Relaxed structures from a DFT study of As on N's site at the threading edge (a-type) dislocation in GaN (P63mc)

They can include metastable forms and reference structures, such as a clean host or a free molecule. Learned potentials proposed many of the starting structures, and made any amorphous part.

The defect in the dipole's cell (AsGa340N339, charge +1, net moment 1 μB), relaxed in r2SCAN:
680
Lattice="27.1075 0 -0.0001 1.6682 27.6389 -0.0003 0 0 10.3674" pbc="T T T"
Ga 22.79 0.19 -0.001
Ga 16.007 0.387 -0.001
Ga 26.205 0.357 0.001
Ga 2.507 0.543 0
Ga 22.713 11.143 0.002
Ga 19.641 11.18 0.001
Ga 25.776 11.227 0.001
Ga 21.187 13.906 0.002
Ga 24.237 13.936 0.006
Ga 18.174 14.069 0.001
Ga 27.234 14.15 0
Ga 22.718 16.598 0.013
Ga 19.723 16.754 0.01
Ga 25.696 16.838 0.006
Ga 1.548 17.144 0.002
Ga 24.121 19.447 0.027
Ga 18.442 19.804 0.004
Ga 27.021 19.853 0.01
Ga 2.965 20.044 0.004
Ga 15.414 19.984 0
Ga 6.075 20.15 -0.001
Ga 25.051 22.504 0.012
Ga 28.25 22.696 0
Ga 22.765 25.046 0.012
Ga 19.223 25.313 0.009
Ga 26.279 25.265 0.006
Ga 2.576 25.449 0.002
Ga 5.926 25.593 -0.001
Ga 21.293 19.284 0.257
As 22.173 21.473 0.682
N 21.159 8.38 1.947
N 24.295 8.401 1.947
N 18.033 8.451 1.946
N 27.407 8.52 1.945
N 14.945 8.606 1.942
N 3.339 8.738 1.936
N 11.934 8.827 1.929
N 6.167 9.147 1.889
N 9.121 9.209 1.88
N 19.647 11.195 1.941
N 22.712 11.156 1.941
N 25.764 11.248 1.941
N 16.62 11.355 1.94
N 1.661 11.458 1.937
N 13.631 11.569 1.935
N 4.593 11.775 1.921
N 10.696 11.844 1.917
N 7.637 11.931 1.914
N 21.192 13.918 1.933
N 24.219 13.967 1.938
N 18.194 14.098 1.94
N 27.209 14.178 1.938
N 15.217 14.328 1.938
N 3.065 14.46 1.934
N 12.237 14.544 1.931
N 6.103 14.631 1.929
N 9.186 14.657 1.928
N 22.698 16.642 1.931
N 19.747 16.789 1.939
N 25.668 16.871 1.935
N 16.799 17.082 1.94
N 1.522 17.168 1.94
N 4.561 17.347 1.938
N 13.793 17.274 1.937
N 7.647 17.419 1.936
N 10.738 17.393 1.936
N 24.017 19.476 1.944
N 18.558 19.795 1.948
N 26.972 19.861 1.948
N 2.947 20.05 1.945
N 15.459 19.99 1.944
N 12.346 20.12 1.944
N 6.07 20.152 1.944
N 9.211 20.175 1.943
N 20.339 22.566 1.872
N 22.782 0.148 1.969
N 19.429 0.159 1.966
N 16.019 0.341 1.962
N 26.199 0.316 1.964
N 2.503 0.506 1.963
N 12.633 0.526 1.961
N 5.898 0.68 1.967
N 9.253 0.691 1.966
N 17.803 2.933 1.96
N 21.119 2.874 1.96
N 24.437 2.91 1.961
N 0.708 3.054 1.961
N 14.435 3.096 1.959
N 4.124 3.253 1.965
N 11.034 3.295 1.964
N 7.583 3.463 1.978
N 19.51 5.631 1.954
N 22.762 5.613 1.955
N 16.244 5.727 1.955
N 26.035 5.678 1.957
N 2.255 5.835 1.96
N 12.927 5.904 1.958
N 5.671 6.107 1.971
N 9.514 6.18 1.968
N 25.048 22.473 1.956
N 17.273 22.633 1.952
N 28.251 22.68 1.953
N 4.378 22.828 1.952
N 14.054 22.801 1.95
N 7.61 22.902 1.951
N 10.834 22.893 1.951
N 22.762 24.978 1.984
N 19.252 25.24 1.97
N 26.275 25.219 1.969
N 2.572 25.415 1.961
N 15.875 25.407 1.957
N 5.924 25.568 1.959
N 9.235 25.624 1.959
N 12.54 25.566 1.958
Ga 19.452 2.023 2.589
Ga 22.78 2.012 2.59
Ga 16.08 2.181 2.59
Ga 26.158 2.155 2.592
Ga 2.456 2.342 2.594
Ga 12.692 2.369 2.591
Ga 5.885 2.535 2.596
Ga 9.281 2.551 2.595
Ga 21.131 4.721 2.589
Ga 17.855 4.781 2.588
Ga 24.411 4.755 2.59
Ga 0.627 4.888 2.591
Ga 14.54 4.933 2.587
Ga 4.017 5.084 2.596
Ga 11.155 5.133 2.592
Ga 7.568 5.325 2.632
Ga 19.574 7.471 2.591
Ga 22.734 7.453 2.592
Ga 25.891 7.515 2.592
Ga 16.434 7.566 2.59
Ga 1.907 7.657 2.593
Ga 13.342 7.723 2.589
Ga 4.938 7.87 2.593
Ga 10.347 7.933 2.587
Ga 21.169 10.21 2.593
Ga 24.265 10.231 2.594
Ga 18.086 10.285 2.593
Ga 15.052 10.446 2.589
Ga 27.332 10.354 2.593
Ga 3.236 10.574 2.588
Ga 12.064 10.662 2.583
Ga 6.153 10.941 2.585
Ga 9.149 10.99 2.582
Ga 19.646 13.013 2.594
Ga 22.718 12.97 2.595
Ga 25.773 13.07 2.593
Ga 16.635 13.19 2.59
Ga 1.668 13.291 2.589
Ga 13.655 13.409 2.585
Ga 4.63 13.586 2.588
Ga 10.683 13.65 2.586
Ga 7.651 13.726 2.586
Ga 21.184 15.707 2.599
Ga 24.245 15.772 2.6
Ga 18.187 15.922 2.597
Ga 27.236 16.003 2.593
Ga 15.229 16.168 2.587
Ga 3.094 16.284 2.59
Ga 6.123 16.446 2.589
Ga 12.232 16.367 2.587
Ga 9.186 16.471 2.587
Ga 22.549 18.434 2.569
Ga 19.953 18.614 2.556
Ga 25.612 18.671 2.613
Ga 16.922 18.913 2.588
Ga 1.473 18.998 2.592
Ga 13.857 19.104 2.586
Ga 4.539 19.172 2.59
Ga 7.646 19.244 2.588
Ga 10.761 19.219 2.587
Ga 23.71 21.261 2.632
Ga 18.823 21.62 2.586
Ga 26.731 21.682 2.611
Ga 15.611 21.822 2.585
Ga 2.808 21.876 2.591
Ga 6.015 21.981 2.588
Ga 9.219 22.006 2.587
Ga 12.417 21.951 2.586
Ga 20.925 24.251 2.584
Ga 24.623 24.277 2.601
Ga 17.505 24.47 2.577
Ga 28.042 24.502 2.59
Ga 14.164 24.637 2.584
Ga 4.288 24.659 2.589
Ga 7.593 24.738 2.588
Ga 10.872 24.73 2.587
Ga 22.769 26.888 2.59
Ga 19.344 27.073 2.59
Ga 26.202 27.058 2.594
Ga 2.511 27.247 2.592
Ga 15.949 27.246 2.588
Ga 5.902 27.409 2.591
Ga 12.577 27.412 2.588
Ga 9.245 27.471 2.59
Ga 7.662 8.442 2.714
N 21.132 4.734 4.547
N 17.858 4.795 4.546
N 24.41 4.773 4.548
N 0.622 4.912 4.549
N 14.55 4.95 4.546
N 19.577 7.472 4.538
N 22.733 7.456 4.539
N 25.885 7.517 4.537
N 16.446 7.562 4.534
N 1.891 7.651 4.531
N 13.367 7.709 4.527
N 4.909 7.847 4.522
N 10.388 7.903 4.514
N 7.671 8.148 4.508
N 21.168 10.207 4.535
N 24.267 10.227 4.535
N 18.085 10.276 4.533
N 27.339 10.341 4.532
N 15.05 10.428 4.53
N 3.247 10.556 4.527
N 12.06 10.642 4.522
N 6.172 10.896 4.503
N 9.138 10.95 4.497
N 19.642 13.01 4.531
N 22.718 12.97 4.532
N 25.786 13.058 4.53
N 16.626 13.174 4.53
N 1.685 13.274 4.529
N 13.643 13.387 4.527
N 4.648 13.562 4.52
N 10.671 13.627 4.517
N 7.655 13.705 4.513
N 21.183 15.726 4.53
N 24.258 15.759 4.528
N 18.18 15.911 4.534
N 27.245 15.992 4.531
N 15.219 16.147 4.53
N 3.106 16.266 4.529
N 12.221 16.349 4.527
N 6.129 16.431 4.525
N 9.183 16.457 4.525
N 22.691 18.423 4.485
N 19.806 18.627 4.492
N 25.629 18.684 4.537
N 16.882 18.906 4.53
N 1.48 18.988 4.534
N 13.842 19.092 4.532
N 4.541 19.164 4.535
N 7.645 19.238 4.533
N 10.755 19.211 4.533
N 23.525 21.295 4.504
N 18.873 21.616 4.547
N 15.635 21.821 4.544
N 2.786 21.88 4.549
N 6.008 21.987 4.544
N 9.22 22.01 4.542
N 12.426 21.953 4.543
N 17.517 24.486 4.546
N 10.875 24.743 4.549
N 14.171 24.652 4.549
N 7.592 24.753 4.549
N 19.451 2.041 4.554
N 22.783 2.033 4.555
N 16.084 2.203 4.551
N 26.158 2.184 4.553
N 2.455 2.375 4.556
N 12.695 2.395 4.555
N 5.886 2.557 4.565
N 9.281 2.57 4.564
N 4.013 5.112 4.558
N 11.163 5.156 4.555
N 7.576 5.334 4.589
N 26.667 21.689 4.568
N 20.955 24.262 4.551
N 24.594 24.305 4.569
N 28.027 24.525 4.555
N 4.282 24.678 4.552
N 22.769 26.907 4.564
N 19.353 27.092 4.554
N 26.2 27.084 4.559
N 2.508 27.278 4.555
N 15.953 27.271 4.552
N 5.903 27.434 4.556
N 12.578 27.432 4.554
N 9.246 27.49 4.555
Ga 24.06 19.581 5.149
Ga 19.428 0.195 5.184
Ga 22.79 0.186 5.182
Ga 16.016 0.373 5.183
Ga 26.203 0.353 5.184
Ga 2.506 0.542 5.184
Ga 12.63 0.558 5.181
Ga 5.9 0.703 5.182
Ga 9.254 0.712 5.181
Ga 21.12 2.897 5.18
Ga 24.442 2.939 5.18
Ga 17.801 2.96 5.179
Ga 0.709 3.088 5.181
Ga 14.436 3.125 5.178
Ga 4.126 3.288 5.181
Ga 11.033 3.329 5.178
Ga 7.584 3.474 5.181
Ga 19.512 5.641 5.178
Ga 22.762 5.625 5.179
Ga 16.248 5.738 5.174
Ga 26.033 5.693 5.177
Ga 2.25 5.85 5.173
Ga 12.934 5.914 5.168
Ga 5.674 6.131 5.169
Ga 9.508 6.214 5.163
Ga 18.034 8.443 5.181
Ga 21.159 8.376 5.182
Ga 24.294 8.397 5.182
Ga 27.406 8.509 5.182
Ga 14.951 8.589 5.178
Ga 3.336 8.718 5.18
Ga 11.945 8.803 5.175
Ga 6.206 9.09 5.16
Ga 9.098 9.154 5.153
Ga 22.713 11.146 5.186
Ga 19.643 11.183 5.185
Ga 25.775 11.231 5.185
Ga 16.611 11.335 5.181
Ga 1.676 11.437 5.18
Ga 13.622 11.544 5.176
Ga 4.619 11.745 5.174
Ga 10.68 11.815 5.171
Ga 7.642 11.905 5.17
Ga 21.188 13.914 5.192
Ga 24.233 13.945 5.189
Ga 18.178 14.074 5.187
Ga 27.229 14.158 5.183
Ga 15.198 14.3 5.179
Ga 3.089 14.435 5.18
Ga 12.22 14.519 5.178
Ga 6.115 14.613 5.177
Ga 9.182 14.639 5.176
Ga 22.718 16.632 5.191
Ga 19.73 16.781 5.193
Ga 25.682 16.865 5.19
Ga 1.541 17.149 5.184
Ga 16.774 17.058 5.187
Ga 4.573 17.332 5.182
Ga 13.777 17.253 5.182
Ga 7.649 17.409 5.18
Ga 10.73 17.38 5.18
Ga 18.454 19.791 5.192
Ga 26.999 19.858 5.186
Ga 2.955 20.044 5.184
Ga 15.422 19.982 5.183
Ga 6.072 20.15 5.182
Ga 12.332 20.114 5.181
Ga 9.207 20.172 5.181
Ga 24.892 22.46 5.162
Ga 17.283 22.66 5.187
Ga 28.222 22.695 5.182
Ga 4.371 22.841 5.183
Ga 14.06 22.813 5.181
Ga 7.609 22.912 5.181
Ga 10.835 22.902 5.18
Ga 22.783 25.036 5.194
Ga 26.271 25.249 5.188
Ga 19.243 25.272 5.187
Ga 2.572 25.446 5.184
Ga 15.873 25.436 5.181
Ga 5.926 25.591 5.182
Ga 9.236 25.643 5.181
Ga 12.539 25.587 5.18
Ga 20.393 22.585 5.309
Ga 21.31 19.276 5.391
N 16.017 0.344 7.144
N 26.196 0.313 7.148
N 2.502 0.505 7.146
N 12.632 0.528 7.145
N 9.253 0.692 7.15
N 17.803 2.936 7.144
N 21.119 2.875 7.143
N 24.438 2.911 7.145
N 0.707 3.053 7.145
N 14.435 3.098 7.142
N 4.124 3.252 7.149
N 11.033 3.296 7.147
N 19.51 5.632 7.138
N 22.762 5.614 7.138
N 16.244 5.729 7.139
N 26.035 5.679 7.14
N 2.254 5.835 7.144
N 12.927 5.904 7.141
N 21.159 8.383 7.131
N 24.294 8.403 7.13
N 18.034 8.454 7.129
N 27.407 8.52 7.128
N 14.946 8.607 7.126
N 3.339 8.738 7.12
N 11.934 8.827 7.113
N 6.167 9.147 7.073
N 9.12 9.209 7.064
N 19.649 11.203 7.125
N 22.71 11.162 7.125
N 25.764 11.248 7.124
N 16.621 11.359 7.124
N 1.661 11.458 7.121
N 13.63 11.569 7.118
N 4.593 11.775 7.105
N 10.696 11.844 7.1
N 7.636 11.931 7.097
N 21.193 13.943 7.121
N 24.221 13.968 7.119
N 18.195 14.107 7.123
N 27.209 14.179 7.121
N 15.215 14.326 7.122
N 3.065 14.46 7.117
N 12.236 14.543 7.115
N 6.103 14.631 7.112
N 9.186 14.656 7.111
N 22.714 16.672 7.113
N 19.747 16.845 7.127
N 25.672 16.877 7.121
N 16.785 17.084 7.126
N 1.525 17.171 7.124
N 4.562 17.348 7.121
N 13.787 17.274 7.122
N 7.646 17.42 7.12
N 10.735 17.393 7.12
N 24.096 19.528 7.097
N 18.437 19.812 7.124
N 27.013 19.872 7.126
N 15.412 19.998 7.124
N 2.959 20.054 7.126
N 12.329 20.122 7.125
N 6.072 20.154 7.126
N 9.206 20.176 7.126
N 20.494 22.491 7.143
N 24.926 22.462 7.143
N 17.281 22.644 7.13
N 28.23 22.686 7.136
N 4.372 22.829 7.136
N 14.053 22.805 7.133
N 7.608 22.903 7.135
N 10.832 22.894 7.134
N 19.248 25.243 7.141
N 2.568 25.414 7.145
N 15.874 25.41 7.141
N 5.922 25.568 7.143
N 9.234 25.625 7.143
N 12.539 25.568 7.141
N 19.427 0.163 7.152
N 22.782 0.151 7.152
N 5.897 0.68 7.15
N 7.582 3.463 7.162
N 5.671 6.107 7.155
N 9.514 6.18 7.151
N 21.334 19.579 7.184
N 22.766 24.995 7.168
N 26.262 25.206 7.155
Ga 18.863 21.627 7.728
Ga 19.451 2.025 7.772
Ga 22.781 2.013 7.773
Ga 16.079 2.183 7.772
Ga 26.157 2.153 7.775
Ga 2.455 2.342 7.778
Ga 12.692 2.37 7.774
Ga 5.884 2.535 7.78
Ga 9.281 2.551 7.778
Ga 21.131 4.722 7.773
Ga 17.855 4.782 7.772
Ga 24.411 4.756 7.773
Ga 0.627 4.888 7.774
Ga 14.54 4.934 7.771
Ga 4.017 5.084 7.78
Ga 11.155 5.134 7.775
Ga 7.568 5.325 7.815
Ga 19.574 7.473 7.775
Ga 22.734 7.455 7.775
Ga 25.891 7.516 7.776
Ga 16.435 7.568 7.774
Ga 1.907 7.656 7.777
Ga 13.342 7.724 7.773
Ga 4.938 7.87 7.777
Ga 10.347 7.933 7.771
Ga 21.169 10.214 7.777
Ga 24.263 10.234 7.777
Ga 18.088 10.289 7.776
Ga 15.054 10.448 7.772
Ga 27.332 10.354 7.776
Ga 3.235 10.574 7.771
Ga 12.064 10.662 7.767
Ga 6.153 10.941 7.769
Ga 9.148 10.989 7.765
Ga 19.65 13.025 7.777
Ga 22.715 12.98 7.778
Ga 25.774 13.07 7.776
Ga 16.637 13.194 7.773
Ga 1.668 13.291 7.772
Ga 13.654 13.408 7.769
Ga 4.63 13.585 7.772
Ga 10.682 13.649 7.769
Ga 7.651 13.726 7.769
Ga 21.185 15.749 7.774
Ga 24.247 15.77 7.777
Ga 18.192 15.936 7.771
Ga 27.24 16.002 7.774
Ga 15.223 16.165 7.772
Ga 3.096 16.284 7.773
Ga 6.123 16.445 7.772
Ga 12.227 16.365 7.771
Ga 9.185 16.47 7.771
Ga 22.685 18.448 7.807
Ga 19.817 18.678 7.813
Ga 25.664 18.684 7.765
Ga 16.862 18.924 7.773
Ga 1.495 19.001 7.778
Ga 13.832 19.106 7.771
Ga 4.545 19.173 7.773
Ga 7.645 19.244 7.772
Ga 10.752 19.22 7.771
Ga 23.697 21.199 7.84
Ga 26.709 21.68 7.762
Ga 15.617 21.827 7.76
Ga 2.799 21.876 7.77
Ga 6.012 21.982 7.77
Ga 9.217 22.007 7.77
Ga 12.416 21.953 7.767
Ga 20.918 24.25 7.751
Ga 24.593 24.286 7.783
Ga 17.507 24.472 7.76
Ga 28.036 24.506 7.776
Ga 14.163 24.639 7.767
Ga 4.286 24.66 7.772
Ga 7.592 24.738 7.772
Ga 10.871 24.731 7.77
Ga 22.766 26.893 7.773
Ga 19.341 27.072 7.767
Ga 26.198 27.053 7.772
Ga 2.509 27.247 7.775
Ga 15.948 27.249 7.77
Ga 5.901 27.41 7.774
Ga 12.577 27.413 7.772
Ga 9.244 27.471 7.774
Ga 7.662 8.441 7.897
N 19.451 2.045 9.738
N 22.783 2.035 9.738
N 16.08 2.214 9.734
N 26.158 2.186 9.736
N 2.456 2.375 9.739
N 12.693 2.398 9.738
N 5.886 2.558 9.748
N 9.28 2.571 9.748
N 21.133 4.735 9.731
N 17.858 4.797 9.73
N 24.41 4.773 9.731
N 0.622 4.912 9.732
N 14.548 4.953 9.73
N 4.013 5.112 9.741
N 11.162 5.157 9.739
N 19.577 7.472 9.722
N 22.733 7.456 9.722
N 25.885 7.517 9.72
N 1.892 7.65 9.715
N 16.445 7.562 9.718
N 13.366 7.71 9.711
N 4.91 7.847 9.705
N 10.388 7.904 9.698
N 7.671 8.148 9.692
N 21.168 10.206 9.718
N 24.268 10.225 9.718
N 18.084 10.274 9.716
N 27.341 10.339 9.715
N 15.049 10.427 9.713
N 3.248 10.555 9.71
N 12.059 10.643 9.706
N 6.172 10.896 9.687
N 9.138 10.95 9.681
N 19.639 13.005 9.714
N 22.72 12.966 9.714
N 25.79 13.052 9.714
N 16.622 13.169 9.713
N 1.69 13.27 9.712
N 13.642 13.387 9.711
N 4.65 13.561 9.703
N 10.671 13.627 9.7
N 7.655 13.705 9.697
N 21.18 15.715 9.704
N 24.266 15.746 9.707
N 18.171 15.899 9.708
N 27.258 15.982 9.712
N 15.216 16.145 9.715
N 3.112 16.264 9.712
N 12.219 16.348 9.711
N 6.131 16.43 9.709
N 9.183 16.457 9.708
N 22.703 18.391 9.731
N 25.673 18.663 9.7
N 16.871 18.906 9.722
N 1.494 18.985 9.722
N 13.835 19.091 9.719
N 4.546 19.163 9.719
N 7.646 19.237 9.717
N 10.753 19.211 9.718
N 18.761 21.621 9.689
N 26.706 21.68 9.722
N 15.601 21.822 9.723
N 2.798 21.878 9.728
N 6.011 21.986 9.726
N 9.217 22.01 9.725
N 12.414 21.953 9.725
N 20.896 24.361 9.713
N 17.506 24.496 9.737
N 28.029 24.525 9.742
N 4.283 24.679 9.735
N 10.872 24.744 9.732
N 14.165 24.655 9.733
N 7.591 24.753 9.733
N 22.77 26.912 9.75
N 19.338 27.122 9.734
N 26.2 27.091 9.739
N 2.509 27.279 9.738
N 15.948 27.278 9.735
N 5.903 27.435 9.739
N 12.576 27.435 9.738
N 9.245 27.491 9.739
N 7.576 5.334 9.773
N 19.785 18.598 9.752
N 23.665 21.269 9.756
N 24.596 24.301 9.756
Ga 9.507 6.215 10.346
Ga 6.207 9.09 10.344
Ga 9.098 9.154 10.337
Ga 20.239 22.657 10.33
Ga 19.424 0.201 10.365
Ga 12.627 0.561 10.365
Ga 5.899 0.703 10.366
Ga 9.252 0.714 10.365
Ga 21.12 2.899 10.363
Ga 24.442 2.94 10.364
Ga 17.8 2.963 10.362
Ga 0.71 3.089 10.365
Ga 14.432 3.13 10.362
Ga 4.126 3.288 10.365
Ga 11.032 3.33 10.361
Ga 7.583 3.474 10.365
Ga 19.512 5.642 10.361
Ga 22.762 5.625 10.363
Ga 16.247 5.739 10.358
Ga 26.033 5.693 10.361
Ga 2.25 5.85 10.357
Ga 12.932 5.915 10.351
Ga 5.675 6.131 10.352
Ga 18.034 8.442 10.364
Ga 21.159 8.375 10.365
Ga 24.295 8.396 10.366
Ga 27.407 8.508 10.366
Ga 14.95 8.589 10.362
Ga 3.336 8.717 10.364
Ga 11.945 8.804 10.358
Ga 16.609 11.332 10.364
Ga 1.677 11.434 10.364
Ga 13.621 11.544 10.36
Ga 4.619 11.744 10.358
Ga 10.68 11.815 10.355
Ga 7.642 11.905 10.354
Ga 15.198 14.299 10.363
Ga 3.091 14.434 10.364
Ga 12.219 14.519 10.361
Ga 6.116 14.612 10.361
Ga 9.182 14.639 10.36
Ga 16.775 17.055 10.366
Ga 4.577 17.331 10.366
Ga 13.775 17.252 10.365
Ga 7.65 17.408 10.364
Ga 10.73 17.379 10.364
Ga 12.328 20.115 10.366
Ga 9.206 20.173 10.365
Ga 17.236 22.662 10.36
Ga 4.378 22.842 10.366
Ga 14.043 22.815 10.362
Ga 7.609 22.913 10.365
Ga 10.83 22.903 10.364
Ga 15.864 25.443 10.363
Ga 9.235 25.644 10.365
Ga 12.535 25.589 10.364
